Computed values

ZrO2:Zn (3.12 cat%) in the monoclinic P21/c phase with compensating V_O on 1.56% of sites (Zr31ZnO63 SQS supercell, one configuration, matched to the polar phase's (001) plane at -2% biaxial strain, own lowest-energy orientation) was studied in HSE06 on r2SCAN+rVV10 geometries (remark: not checked against measurements), where its computed E_gap (counting any defect levels) equals 5.26 eV.